First-principles data

DFT-PBEsol predicts that Mo (cell and coordinates from the r²SCAN meta-GGA) has a product ρλ of resistivity and mean free path (constant mean free path) of 6.03 ×10⁻¹⁶ Ω m².
LAK predicts that CuZr$_2$Si$_4$ (#63) (r2SCAN-optimized geometry with lattice parameters c < a < b) has a product ρλ of resistivity and mean free path (constant mean free path, along a) of 16.9 ×10⁻¹⁶ Ω m², a product ρλ of resistivity and mean free path (constant mean free path, along b) of 51.1 ×10⁻¹⁶ Ω m², a product ρλ of resistivity and mean free path (constant mean free path, along c) of 20.5 ×10⁻¹⁶ Ω m² and a product ρλ of resistivity and mean free path (constant mean free path, from the conductivity's mean over directions) of 23.5 ×10⁻¹⁶ Ω m².
DFT-r2SCAN predicts that PtCaSi (#14) (crystal structure from r2SCAN, cell edges b, a, c in order of increasing length) has a product ρλ of resistivity and mean free path (constant mean free path, from the conductivity's mean over directions) of 36.7 ×10⁻¹⁶ Ω m².
LAK predicts that Zn$_5$Ba (#63) (structure relaxed with r2SCAN, axes chosen so that a > b > c) has a product ρλ of resistivity and mean free path (constant mean free path, along a) of 25.6 ×10⁻¹⁶ Ω m², a product ρλ of resistivity and mean free path (constant mean free path, along b) of 19.9 ×10⁻¹⁶ Ω m², a product ρλ of resistivity and mean free path (constant mean free path, along c) of 15.4 ×10⁻¹⁶ Ω m² and a product ρλ of resistivity and mean free path (constant mean free path, from the conductivity's mean over directions) of 19.4 ×10⁻¹⁶ Ω m².
LAK gives B82-AlZr$_2$ (cell and coordinates from the r²SCAN meta-GGA) a product ρλ of resistivity and mean free path (constant mean free path, along a) of 16.1 ×10⁻¹⁶ Ω m², a product ρλ of resistivity and mean free path (constant mean free path, along c) of 9.36 ×10⁻¹⁶ Ω m² and a product ρλ of resistivity and mean free path (constant mean free path, from the conductivity's mean over directions) of 13.0 ×10⁻¹⁶ Ω m².
DFT-r2SCAN gives Sc3MgRu2 (P4/mmm) (remark: not checked against measurements) a product ρλ of resistivity and mean free path (constant mean free path, along a) of 12.8 ×10⁻¹⁶ Ω m², a product ρλ of resistivity and mean free path (constant mean free path, along c) of 11.3 ×10⁻¹⁶ Ω m² and a product ρλ of resistivity and mean free path (constant mean free path, averaged over directions) of 12.3 ×10⁻¹⁶ Ω m².
DFT-PBEsol gives B2 AuZn (Pm-3m) (r2SCAN structure) (remark: the lattice has imaginary phonons at 295 K in one or more functionals) a product ρλ of resistivity and mean free path (constant mean free path) of 8.23 ×10⁻¹⁶ Ω m².
DFT-r2SCAN predicts that Ni$_7$Y$_3$B$_2$ (#194) (cell and coordinates from the r²SCAN meta-GGA) has a product ρλ of resistivity and mean free path (constant mean free path, along a) of 20.7 ×10⁻¹⁶ Ω m², a product ρλ of resistivity and mean free path (constant mean free path, along c) of 17.8 ×10⁻¹⁶ Ω m² and a product ρλ of resistivity and mean free path (constant mean free path, from the conductivity's mean over directions) of 19.6 ×10⁻¹⁶ Ω m².
r2SCAN + SOC predicts that AuCu3-type Ga$_3$Sc (cell and coordinates from the r²SCAN meta-GGA) has a product ρλ of resistivity and mean free path (constant mean free path) of 9.25 ×10⁻¹⁶ Ω m².
DFT-HSE06 gives Os (#194) (cell and coordinates from the r²SCAN meta-GGA) a product ρλ of resistivity and mean free path (constant mean free path, along a) of 6.78 ×10⁻¹⁶ Ω m², a product ρλ of resistivity and mean free path (constant mean free path, along c) of 4.38 ×10⁻¹⁶ Ω m² and a product ρλ of resistivity and mean free path (constant mean free path, from the conductivity's mean over directions) of 5.73 ×10⁻¹⁶ Ω m².
DFT-HSE06 gives IrCaSi$_3$ (#107) (cell and coordinates from the r²SCAN meta-GGA) a product ρλ of resistivity and mean free path (constant mean free path, along a) of 17.5 ×10⁻¹⁶ Ω m², a product ρλ of resistivity and mean free path (constant mean free path, along c) of 13.7 ×10⁻¹⁶ Ω m² and a product ρλ of resistivity and mean free path (constant mean free path, from the conductivity's mean over directions) of 16.0 ×10⁻¹⁶ Ω m².
DFT-r2SCAN gives ε-HfH$_2$ (#139) (cell and coordinates from the r²SCAN meta-GGA) a product ρλ of resistivity and mean free path (constant mean free path, along a) of 19.0 ×10⁻¹⁶ Ω m², a product ρλ of resistivity and mean free path (constant mean free path, along c) of 18.1 ×10⁻¹⁶ Ω m² and a product ρλ of resistivity and mean free path (constant mean free path, from the conductivity's mean over directions) of 18.7 ×10⁻¹⁶ Ω m².
LAK gives Pd$_5$La (#191) (cell and coordinates from the r²SCAN meta-GGA) a product ρλ of resistivity and mean free path (constant mean free path, along a) of 14.7 ×10⁻¹⁶ Ω m², a product ρλ of resistivity and mean free path (constant mean free path, along c) of 8.83 ×10⁻¹⁶ Ω m² and a product ρλ of resistivity and mean free path (constant mean free path, from the conductivity's mean over directions) of 12.0 ×10⁻¹⁶ Ω m².
LAK predicts that Ni$_2$Si (#62) (crystal structure from r2SCAN, cell edges b, a, c in order of increasing length) has a product ρλ of resistivity and mean free path (constant mean free path, along a) of 10.8 ×10⁻¹⁶ Ω m², a product ρλ of resistivity and mean free path (constant mean free path, along b) of 11.8 ×10⁻¹⁶ Ω m², a product ρλ of resistivity and mean free path (constant mean free path, along c) of 12.5 ×10⁻¹⁶ Ω m² and a product ρλ of resistivity and mean free path (constant mean free path, from the conductivity's mean over directions) of 11.7 ×10⁻¹⁶ Ω m².
r2SCAN (VASP) gives Ta (#229) (remark: not checked against measurements) a product ρλ of resistivity and mean free path (constant mean free path) of 4.33 ×10⁻¹⁶ Ω m².
LAK gives Cu$_5$Lu (#216) (cell and coordinates from the r²SCAN meta-GGA) a product ρλ of resistivity and mean free path (constant mean free path) of 13.3 ×10⁻¹⁶ Ω m².
DFT-r2SCAN predicts that Rh$_6$LaGe$_4$ (#187) (cell and coordinates from the r²SCAN meta-GGA) has a product ρλ of resistivity and mean free path (constant mean free path, along a) of 25.8 ×10⁻¹⁶ Ω m², a product ρλ of resistivity and mean free path (constant mean free path, along c) of 17.6 ×10⁻¹⁶ Ω m² and a product ρλ of resistivity and mean free path (constant mean free path, from the conductivity's mean over directions) of 22.3 ×10⁻¹⁶ Ω m².
LAK gives In$_2$IrLa (#63) (r2SCAN cell and atomic positions, with b > c > a) a product ρλ of resistivity and mean free path (constant mean free path, along a) of 19.3 ×10⁻¹⁶ Ω m², a product ρλ of resistivity and mean free path (constant mean free path, along b) of 20.8 ×10⁻¹⁶ Ω m², a product ρλ of resistivity and mean free path (constant mean free path, along c) of 16.0 ×10⁻¹⁶ Ω m² and a product ρλ of resistivity and mean free path (constant mean free path, from the conductivity's mean over directions) of 18.5 ×10⁻¹⁶ Ω m².
DFT-PBEsol gives BiNa (#123) (cell and coordinates from the r²SCAN meta-GGA) (remark: without dispersion, so weakly bound layers or chains may lie too far apart; the lattice has imaginary phonons at 295 K in one or more functionals) a product ρλ of resistivity and mean free path (constant mean free path, along a) of 9.67 ×10⁻¹⁶ Ω m², a product ρλ of resistivity and mean free path (constant mean free path, along c) of 32.8 ×10⁻¹⁶ Ω m² and a product ρλ of resistivity and mean free path (constant mean free path, from the conductivity's mean over directions) of 12.6 ×10⁻¹⁶ Ω m².
RPBE predicts that NiB (Cmcm) (remark: not checked against measurements) has a product ρλ of resistivity and mean free path (constant mean free path, along a) of 14.9 ×10⁻¹⁶ Ω m², a product ρλ of resistivity and mean free path (constant mean free path, along b) of 11.2 ×10⁻¹⁶ Ω m², a product ρλ of resistivity and mean free path (constant mean free path, along c) of 9.15 ×10⁻¹⁶ Ω m² and a product ρλ of resistivity and mean free path (constant mean free path, averaged over directions) of 11.3 ×10⁻¹⁶ Ω m².
DFT-HSE06 predicts that CdAuCa (#62) (crystal structure from r2SCAN, cell edges b, a, c in order of increasing length) has a product ρλ of resistivity and mean free path (constant mean free path, along a) of 18.4 ×10⁻¹⁶ Ω m², a product ρλ of resistivity and mean free path (constant mean free path, along b) of 14.0 ×10⁻¹⁶ Ω m², a product ρλ of resistivity and mean free path (constant mean free path, along c) of 17.1 ×10⁻¹⁶ Ω m² and a product ρλ of resistivity and mean free path (constant mean free path, from the conductivity's mean over directions) of 16.3 ×10⁻¹⁶ Ω m².
LAK predicts that Pd3Bi (Pmma) (r2SCAN structure, axes c < b < a) has a product ρλ of resistivity and mean free path (constant mean free path, along a) of 20.2 ×10⁻¹⁶ Ω m², a product ρλ of resistivity and mean free path (constant mean free path, along b) of 24.4 ×10⁻¹⁶ Ω m², a product ρλ of resistivity and mean free path (constant mean free path, along c) of 14.3 ×10⁻¹⁶ Ω m² and a product ρλ of resistivity and mean free path (constant mean free path, from the conductivity's mean over directions) of 18.7 ×10⁻¹⁶ Ω m².
DFT-r2SCAN gives PbTi$_2$C MAX phase (remark: not checked against measurements) a product ρλ of resistivity and mean free path (constant mean free path, along a) of 9.60 ×10⁻¹⁶ Ω m², a product ρλ of resistivity and mean free path (constant mean free path, along c) of 35.2 ×10⁻¹⁶ Ω m² and a product ρλ of resistivity and mean free path (constant mean free path, averaged over directions) of 12.7 ×10⁻¹⁶ Ω m².
LAK gives PtLi (#187) (remark: not checked against measurements) a product ρλ of resistivity and mean free path (constant mean free path, along a) of 7.17 ×10⁻¹⁶ Ω m², a product ρλ of resistivity and mean free path (constant mean free path, along c) of 34.8 ×10⁻¹⁶ Ω m² and a product ρλ of resistivity and mean free path (constant mean free path, averaged over directions) of 9.75 ×10⁻¹⁶ Ω m².